## δ′-Ti$_2$N
r²SCAN results
density of states N(E) averaged over approximately E$_F$ ± 0.2 eV: 0.410 states/eV per atom

## ordered Si$_{0.375}$Ge$_{0.625}$ [Pmm2, #25], +0.75% biaxial strain in the (100) plane
PET-OMat-S (machine-learned potential) results
cell volume per atom: 22.6 Å^3/atom

## FeMgClBr$_3$, nanosheet, +4% uniaxial strain in its plane, at right angles to a shortest lattice vector
r²SCAN results
largest on-site spin moment: 3.568 Bohr magnetons

## Ga2AlNAs2 [P3m1]
HSEsol results
calculated energy band gap: 0.00 eV

## ScAgV2O6 [I-42m]
PET-OMat-S (machine-learned potential) results
lowest zone-center optical phonon frequency (negative if imaginary): -378.5 cm-1

## Mn-Ag compound MnAg [R$\bar{3}$m, #166]
DFT-LDA results
remark: not the ground state
magnetic moment per atom: 1.82 μB/atom

## ordered Ga$_{0.75}$Al$_{0.25}$P [P$\bar{4}$m2, #115]
PET-MAD-S 1.6 (machine-learned potential) results
stiffness matrix element C44: 63.52 GPa
ν$_H$: 0.243
estimated Vickers hardness (empirical correlation): 7.376 GPa
longitudinal wave speed c$_L$ in a polycrystal: 6.251 km s⁻¹
v$_t$ (polycrystal): 3.643 km s⁻¹
Debye temperature from elastic wave velocities: 441.0 K

## C$_2$Si$_3$ [Cm, #8], -3.6% uniaxial strain along [100], other dimensions held
GGA-PBEsol results
mean nearest-neighbour distance: 1.808 angstrom
shortest C–neighbor distance in the first coordination shell: 1.548 angstrom
longest C–neighbour distance in the first coordination sphere: 1.913 angstrom

## HgPbSTe [R3m, #160]
GGA-PBE results
remark: without LO-TO splitting
highest Γ-point phonon frequency: 175 cm-1

## Ag3Cu3Sn2 [Pm]
PW91 results
density of states N(E) averaged over approximately E$_F$ ± 0.2 eV: 0.290 states/eV per atom

## ordered PbSn$_2$S$_{0.5}$Se$_{2.5}$ [Cm, #8], -1% uniaxial strain along [001]
GGA-PBE results
energy relative to the unstrained structure: 0.253 meV per atom
uniaxial stress (tension positive): -0.287 GPa

## ordered Ga$_{0.5}$Al$_{0.5}$P [P3m1, #156], -1.6% uniaxial strain along [0001]
BLYP results
hole effective mass m$_h$* harmonically averaged over directions: 0.398 m_0